Calculations on Ba2LaNbO6 (C2/m) (ε_[010] = +2%, uniaxial) with DD-RSH-CAM+SOC yield a theoretical band gap of 5.74 eV.
With HISS+SOC, we obtain for V5Ru (Cmmm) (-0.75% equibiaxial strain in (100)) a theoretical band gap of 0.00 eV.
Calculations on LuSc2InN4 (I4/mmm) with LAK yield a theoretical band gap of 1.17 eV.
Calculations on ZrWGe2Si2 (P4mm) with HSE03+SOC yield a theoretical band gap of 0.00 eV.
Calculations on CdLaAg2 (R-3m) with HSE06 yield a theoretical band gap of 0.00 eV.
Experiment gives unstrained CoPt (phase not stated) a band gap of 0 eV (metallic, no gap). Calculations on L10 CoPt (P4/mmm) (ε_[110] = -1.2%, uniaxial) with BEEF-vdW yield a theoretical band gap of 0.00 eV.
With PBEsol, we obtain for RuCoNiAl3 (P4mm) (-1% biaxial strain in the (001) plane) a theoretical band gap of 0.00 eV.
Calculations on AgGa3As2Se2 (P-4m2) (constrained to the AgAl3As2Se2 lattice) with HSE06 yield a theoretical band gap of 1.00 eV.
With HSE06, we obtain for ScCoH6 (R-3m) a theoretical band gap of 1.32 eV.
With LDA, we obtain for Sc3Ru3Ge2Si (P-62m) a theoretical band gap of 0.00 eV.
Measurements on Mg0.5Zn0.5O (alloy) find a band gap of 4.5 eV (film). Calculations on MgZnO2 (P4/mmm) (at 5 GPa) with TPSS yield a theoretical band gap of 2.03 eV.
Calculations on ScYInGa (P4mm) with HSE06 yield a theoretical band gap of 0.00 eV.
With LDA, we obtain for SrGa2Ge2 (P-3m1) a theoretical band gap of 0.00 eV.
With HSE06, we obtain for ZrNiSb (P63mc) (constrained to the TiNiSb lattice) a theoretical band gap of 0.00 eV.
With DD-r2SCANH+SOC, we obtain for La2SeF2Cl2 (R-3m) (ε_[1-100] = -1.2%, uniaxial) a theoretical band gap of 4.51 eV.
Calculations on indium tantalate (InTaO4) (Cmmm) with r2SCAN yield a theoretical band gap of 2.99 eV.
Calculations on TaTiW6 (Cmmm) with HSE06 yield a theoretical band gap of 0.00 eV.
Calculations on InAl2N3 (I-4m2) (+1% (001) biaxial strain, out-of-plane dimension fixed) with HSE06 yield a theoretical band gap of 2.84 eV.
With r2SCAN, we obtain for HfZr2Co6Sn3 (Immm) a theoretical band gap of 0.00 eV.
Calculations on CuC2N3 (Cmcm) (-1% biaxial strain in the (010) plane) with HISS yield a theoretical band gap of 4.43 eV.
Experimentally, YGe2 (phase not stated) has a band gap of 0 eV (a metal, no gap). Calculations on YGe2 (P6/mmm) with LDA yield a theoretical band gap of 0.00 eV.
With AM05, we obtain for PdInAu2Sn2 (R3m) a theoretical band gap of 0.00 eV.
Calculations on MoGaOCl4 (C2) with HSE06 yield a theoretical band gap of 1.41 eV.
With LDA, we obtain for MgGa2PbN4 (I-42m) a theoretical band gap of 0.60 eV.
Calculations on BaAg2SiS3Se (P1) with HSE06 yield a theoretical band gap of 1.81 eV.
Calculations on ordered Si0.5Sn0.5 (P-6m2) (+1.6% (0001) biaxial strain, out-of-plane dimension fixed) with HSE06 yield a theoretical band gap of 0.46 eV.
When unstrained CdO (Fm-3m) is measured, the optical gap is 2.1 eV (mostly optical gaps, may exceed electronic gap). Calculations on CdO (Fm-3m) (-0.75% biaxial strain in the (110) plane) with r2SCAN (remark: doubtful: the gap is so narrow that the bands may be crossed or inverted) yield a theoretical band gap of 0.08 eV.
With HSE06, we obtain for Ca4H5F3 (P-43m) a theoretical band gap of 4.61 eV.
Calculations on Sc2GaN3 (I4/mmm) with HSE06 yield a theoretical band gap of 1.51 eV.
In experiments on unstrained MnNi3 (ordered fcc, Pm-3m), the band gap is 0 eV (metallic, no gap). With HSE06, we obtain for L12 MnNi3 (Pm-3m) (-0.8% biaxial strain in the (001) plane) a theoretical band gap of 0.00 eV.
Calculations on HgPb3Se4 (P-43m) with HSE06 yield a theoretical band gap of 0.25 eV.
With LDA, we obtain for ordered ZnSe0.2Te0.8 (I-4) a theoretical band gap of 1.23 eV.